Within r2SCAN, LiNi₇Mo₈O₃₂ in Pm is found to have a formation energy of -1.85 eV/atom.
Within r2SCAN+rVV10, KBiS₂ in Fd-3m is found to have a formation energy of -0.93 eV/atom.
La₂Cd₂PdO₇ in C2 was studied in r2SCAN, where its formation energy equals -2.06 eV/atom.
Lu₁₁AgTa₄O₂₈ in C2 was studied in r2SCANh, where its formation energy equals -3.44 eV/atom.
BaVO₃Br in Pnma was studied in r2SCAN0, where its formation energy equals -2.74 eV/atom.
CsMgBi in P4/nmm was studied in r2SCAN, where its formation energy equals -0.63 eV/atom.
Pb₂YSbO₆ in C2/c was studied in r2SCAN, where its formation energy equals -2.06 eV/atom.
CuSeO4 in P-1 was studied in r2SCANh, where its formation energy equals -0.70 eV/atom. In experiments on CuSeO4 (phase not stated), the formation enthalpy is -114.36 kcal/mol (298 K).
Ta7SnO in I-4m2 was studied in r2SCAN, where its formation energy equals -0.39 eV/atom.
Within r2SCAN+rVV10, GaF3 in R-3c is found to have a formation energy of -2.94 eV/atom. As measured, GaF3 (R-3c) has a formation enthalpy of -1163 kJ/mol (298 K).
NiRuTe₄ in P2₁/c was studied in r2SCAN+rVV10, where its formation energy equals -0.28 eV/atom.
Zr₄NbHgCdTlB₈ in P31m was studied in r2SCAN, where its formation energy equals -0.76 eV/atom.
HfAl12 in P63/m was studied in r2SCAN, where its formation energy equals -0.03 eV/atom.
Within r2SCAN+rVV10, Rb₂CuNbTe₄ in C2 is found to have a formation energy of -0.77 eV/atom.
Within r2SCAN, ZnAlON in P21/c is found to have a formation energy of -1.65 eV/atom.
CaMgSeS in R3m was studied in r2SCAN+rVV10, where its formation energy equals -1.97 eV/atom.